DFT results

According to PBEsol, Al<sub>31</sub>CuAs<sub>31</sub>I (space group R3m) (compare: mixture) has a PBEsol band gap of 0.78 eV.
At the PBEsol level, YNiGa2 (space group Cmcm) (compare: structure) shows a PBEsol band gap of 0.00 eV.
At the PBEsol level, K2Ba5F12 (space group R-3m) (compare: mixture) shows a PBEsol band gap of 5.95 eV.
At the PBEsol level, MnZnN<sub>2</sub> (space group P3m1) (compare: mixture) shows a PBEsol band gap of 0.50 eV.